non-crystalline InGaZnO4 formed by cooling at 3 kelvin per picosecond, In atom (bonded to 6 O at 2.10 to 2.59 Å), defect-free quenched configuration #1 | r²SCAN with semicore states (remark: such values missed their lab check, which had only other elements; a learned potential made the glass) | ¹¹⁵In quadrupole coupling C_Q (eQV_zz/h): -275 MHz
α-cristobalite SiO2(101) with 4.9 single silanols per nm², band of the bend of OH bonded to Si (the higher in wavenumber of 2 such; one mode per cell) at the reacting site after the step O-HfCl3* + NH3 → O-HfCl2(NH2)* + HCl (earlier: HfCl4 binds at O-H and loses Cl as HCl), 1.6 nm² cell | DFT-PBEsol (remark: not checked against measurements; the product may have lower forms) | infrared intensity I_⊥ (per cell, field perpendicular to the surface plane): 13 km/mol
the reaction Ru(dmbd)(CO)3(g) + 2 [Al(CH3)2Cl]2(g) → RuAl2(s) + 2 Al(CH3)Cl2(g) + dmbd(g) + 3 CO(g) + 6 CH3(g), dmbd: 2,3-dimethylbutadiene | ωB97M-V with measured sublimation enthalpies and rev-vdW-DF2's formation energy of the solid (remark: this method missed its lab check) | enthalpy change of the reaction at 298 K: 13.00 eV
inward diffusion of H at the Si-terminated MnP-type RhSi(011) surface, axes b < a < c, 1.3 H atoms/nm², from its most stable site on the surface to that up to 2.15 Å deep, no tunneling | r²SCAN+rVV10 + harmonic transition-state theory on rescaled rev-vdW-DF2 geometries and vibrations (remark: not checked against measurements) | log₁₀ rate constant (s⁻¹) at 200 °C: 0.6 | log₁₀ rate constant (s⁻¹) at 300 °C: 2.8 | log₁₀ rate constant (s⁻¹) at 400 °C: 4.3
single calcium atom on free-standing graphene with a V2(555-777) defect | RPBE on r²SCAN+rVV10 geometries (remark: not checked against measurements) | out-of-plane migration barrier through the layer from the landing site: 8.16 eV
Bi2Ta3S6 (P6_3/mcm), cell and coordinates from the r²SCAN meta-GGA | HSE06 + Boltzmann transport with a constant mean free path (remark: the same calculation in r2SCAN missed its lab check) | apparent carrier concentration from the magnitude of the mean Hall coefficient at 295 K: 0.410 ×10²² cm⁻³ | Hall mobility at 295 K normalized to a 1 nm mean free path: 4.31 cm2/V·s
P4mm BaTiO3(001) ferroelectric capacitor with RuO2-terminated SrRuO3(001) top and bottom electrodes in short circuit, 17 cation planes thick, ending in BaO, cubic perovskite SrRuO3 strained to fit the film, abrupt single-domain model, with La in place of all the outermost cations at its top interface, polarized away from the top interface | r²SCAN+rVV10 (remark: not checked against measurements; sensitive to spin; a band edge is near the Fermi level in r2SCAN+rVV10, so carriers may spill into the film; sensitive to spin in the reference capacitor) | ΔΦ_Bn (top interface, vs. stoichiometric interface): -0.70 eV
gas-phase reaction Rh(Me-amd)(CO)2 + HCl → RhH(Me-amd)Cl(CO)2, Me-amd: N,N'-dimethylacetamidinate | PBE0-D3(BJ)//ωB97X-D3(BJ) (remark: the same calculation in ωB97M-V missed its lab check on activation energies) | activation enthalpy at 298 K relative to the separated reactants on the singlet surface: 59.9 kJ/mol
bare Ru(0001), reaction [C4H9S]* + MoCl5 → Cl* + [C4H9S]MoCl4 at a full inhibitor layer of butanethiol (bound by BuSH → C4H9S* + ½ H2; 5.7 per nm²), less one molecule per cell,, 1.57 nm² cell, gas at 10 Pa | transition-state theory on r²SCAN+rVV10 (remark: not checked against measurements; from a constrained structure, not a true saddle; the adsorbed precursor is ionized, so this holds only at about one per cell; the top may be a constrained point on the way into the layer; with estimated vibrations) | lg(A/s⁻¹) for the forward reaction of the adsorbed reactant, T = 400 °C: 12.2 | common logarithm of the forward reaction rate coefficient (per second, from the adsorbed state) at 400 °C: 8.4
the fcc Rh(111) / 7 atomic planes of Ti-terminated rock-salt TiN(111) / fcc Rh(111) junction, listed from the bottom up, matched at 9:7:9 surface cells, strained by up to 1.2%, each crystal's close-packed rows turned from the last one's by 19° then 19°, the two leads twinned | RPBE (remark: the same calculation in r2SCAN missed its lab check; an idealized interface) | W_adh (TiN/upper Rh): 4.67 J/m²
bare W(110), reaction [C3H7O]* + HfCl4 → Cl* + [C3H7O]HfCl3 at a full inhibitor layer of isopropanol (bound by iPrOH → C3H7O* + ½ H2; 4.0 per nm²), 1.48 nm² cell | optB88-vdW//r²SCAN+rVV10 (remark: not checked against measurements; the separated products may be too high) | energy of the separated products relative to the separated reactants: -0.19 eV
diamond (C), Cd(C), defect charge +1, spin magnetic moment 3 μ_B | DFT-HSE06 (remark: its small supercell probably lowers the symmetry; from a small supercell, whose images affect the defect strongly) | smallest eigenvalue of the on-site force-constant matrix of Cd: 37.4 eV/Å² | Cd self-force constant in the principal direction of intermediate stiffness: 37.5 eV/Å² | on-site spring constant k_max of cadmium in the direction of greatest stiffness: 37.5 eV/Å²
loss of Cl⁺ from gas-phase Ge(SiCl3)Cl3⁺ leaving neutral Ge(SiCl3)Cl2 | ωB97M-V//ωB97X-D3(BJ) (remark: not checked against measurements) | dissociation energy at 0 K: 6.85 eV
Y_Mo-V_S defect pair in a free-standing 2H-MoS2 monolayer | rev-vdW-DF2 (remark: a lower bound, as the guest's own compounds aren't counted; not checked against measurements) | E_form (neutral, Mo-rich, hcp Y reservoir): 1.93 eV | E_form (neutral, S-rich, hcp Y reservoir): 0.59 eV
ligand dissociation step Al(N(CH3)2)(CH3)_ads → Al(N(CH3)2)_ads + CH3_ads on the Al-terminated Al3Ta(110) slab | r²SCAN+rVV10//rev-vdW-DF2 (remark: this method puts whole depositions too far uphill) | reaction energy at infinite separation of the adsorbed species: 1.01 eV
gas-phase reaction Y(OMe)3 + H2O → Y(OH)(OMe)2 + MeOH | CCSD(T)//PBE0-D3(BJ) (remark: not checked against measurements) | 298 K reaction enthalpy: 6.5 kJ/mol
fluorinated β-Ga2O3(010), with 11.6 F per nm², ligand transfer F* + TiCl4 → Cl* + TiFCl3, which hands Cl to a top Ga atom (originally bonded to 3 F and 2 O; already with 1 Cl in place of as many F), 1.37 nm² cell | HSE06-D3(BJ)//r²SCAN+rVV10 (remark: not checked against measurements; the ligand ends on another atom; the surface is metastable, as it has a lower form) | net reaction energy including product desorption, relative to the separated reactants: -0.59 eV | product desorption energy: 0.73 eV
tetragonal (P42/nmc) ZrO2 with Ag on 6.25% of the cation sites and compensating vacancies on 4.69% of the O sites, stress-free, one quasi-random Zr30Ag2O61 cell | DFT-HSE06 (remark: not checked against measurements; the tetragonal cell is distorted, and is tetragonal only on average) | calculated energy band gap (counting any defect levels): 4.63 eV
Hf0.5Zr0.5O2:Be (3.12 cat%) in the monoclinic P21/c phase with compensating V_O on 1.56% of sites, in-plane cell vectors of the polar phase's (001) plane scaled by 0% biaxial strain, own orientation of lowest energy, one special quasi-random Zr16Hf15BeO63 cell | r²SCAN+rVV10 | Born effective charge Z* of Be (average): 2.02 e | Born effective charge Z* of Hf (average): 5.16 e | Born effective charge Z* of Zr (average): 5.22 e | Born effective charge Z* of O (average): -2.59 e
single Ga atom inserted into an amorphous SiN:H network with 20 at.% H, q = +3, E_F = E_g/2 above the VBM, average of the lowest-energy sites of all cells | r²SCAN+rVV10 on r²SCAN geometries (remark: not checked against measurements; the glass is a bond-switching model; the glass settled further in some cells; the guest binds to a flaw of the glass in some cells) | heat of solution relative to bulk Ga: 4.66 eV | formation energy with μ_Ga set to the energy of an isolated Ga atom: 1.63 eV
slab model of the monoclinic HfO2 (001) surface (P21/c, free-standing, 6 cation layers), 2 H2O adsorbed on each surface per 26 Å² cell | PBEsol on r²SCAN+rVV10 geometries (remark: not checked against measurements; sensitive to the arrangement of H) | magnitude of the vacuum potential step across the slab: 0.01 eV
clean Cu(111), ordered monolayer of the phosphonic acid C11H23O3P (R-PO(OH)2 → RPO3H* + ½ H2, R = undec-10-enyl), surface density 3.64 molecules per nm², 1 in each cell | BEEF-vdW on rev-vdW-DF2 geometries (remark: not checked against measurements) | SAM formation energy per molecule vs the unfunctionalized surface and gas-phase precursor (negative if exothermic): -1.40 eV | work function Φ of the uncoated substrate: 4.99 eV
elementary step NH2* + O* → NH* + OH* on Al/Ni-terminated NiAl(110) | rev-vdW-DF2 | breaking N-H bond distance at the TS: 1.45 Å | r(H···O) of the newly forming bond in the transition structure: 1.16 Å | absolute value of the transition-state imaginary frequency, frozen slab: 1093 cm^-1 | net QTAIM charge on the adsorbate in the transition state: -2.14 e | zero-point vibrational energy correction to the forward reaction barrier: -0.15 eV
clean Y2O3(111) slab with the bixbyite structure, reaction Y* + HCOOH(g) → Y(HCOO)* + H* (on O) at a top Y atom (originally bonded to 5 O), 1.94 nm² surface cell | RPBE//r²SCAN+rVV10 (remark: not checked against measurements; a state may be metastable) | reaction energy of the ligand uptake step: -1.86 eV